{"formula": "Ni3(BO3)2 kotoite", "xc": "r2SCAN+U", "CBM effective mass [mₑ]": 18.00}
{"formula": "tetragonal C9H8N2S", "sg": "#78", "xc": "r2SCAN+rVV10", "CBM effective mass [mₑ]": 7.20}
{"formula": "tetragonal Rb2MnSnO4", "sg": "#82", "xc": "r2SCAN+U", "CBM effective mass [mₑ]": 0.41}
{"formula": "orthorhombic LaMg2MnN4", "sg": "#31", "xc": "DFT (r2SCAN)", "CBM effective mass [mₑ]": 2.10}